compound	symmetry	system	functional	result
CrP2O7	P21	start: HSE06	G₀W₀@HSE06	HSE06+G0W0 band gap 2.87 eV; minimum direct quasiparticle gap within a single spin channel (G_0W_0, HSE06 starting point) 2.93 eV; CBM exchange splitting (G0W0, HSE06 starting point) 1.53 eV; VBM exchange splitting ΔE<sub>ex</sub> (G₀W₀/HSE06) 0.34 eV
MnTi<sub>3</sub>Se<sub>6</sub>	R-3, no. 148	start: HSE06	G₀W₀@HSE06	HSE06+G0W0 band gap 0.00 eV
AlVO<sub>3</sub>	R-3, no. 148	start: HSE06	G₀W₀@HSE06	HSE06+G0W0 band gap 2.87 eV; minimum direct quasiparticle gap within a single spin channel (G_0W_0, HSE06 starting point) 3.04 eV; CBM exchange splitting (G0W0, HSE06 starting point) 0.00 eV; VBM exchange splitting ΔE<sub>ex</sub> (G₀W₀/HSE06) 0.00 eV
Ba2MnTiO5	Ima2	start: HSE06	G₀W₀@HSE06	HSE06+G0W0 band gap 2.79 eV; minimum direct quasiparticle gap within a single spin channel (G_0W_0, HSE06 starting point) 3.17 eV; CBM exchange splitting (G0W0, HSE06 starting point) 0.00 eV; VBM exchange splitting ΔE<sub>ex</sub> (G₀W₀/HSE06) 0.00 eV
FeGa2O4	Imma	start: HSE06	G₀W₀@HSE06	HSE06+G0W0 band gap 1.80 eV; minimum direct quasiparticle gap within a single spin channel (G_0W_0, HSE06 starting point) 1.80 eV; CBM exchange splitting (G0W0, HSE06 starting point) 0.00 eV; VBM exchange splitting ΔE<sub>ex</sub> (G₀W₀/HSE06) 0.00 eV